DFT results

At the r2SCAN + spin-orbit coupling + Boltzmann transport level, Pd3Be [Cmcm] (remark: the same calculation in r2SCAN missed its lab check) shows a phonon-limited electron mean free path at 295 K along the a axis, calculated as ρλ divided by the phonon-limited resistivity of 24.7 nm, a b-axis electron mean free path at 295 K, ρλ/ρph of 21.6 nm, a c-axis electron mean free path at 295 K, ρλ/ρph of 18.7 nm, an a-axis electron mean free path at 295 K (current-weighted average) of 26.2 nm, a b-axis electron mean free path at 295 K (current-weighted average) of 22.6 nm and a λe along c (current-weighted, T = 295 K) of 19.7 nm.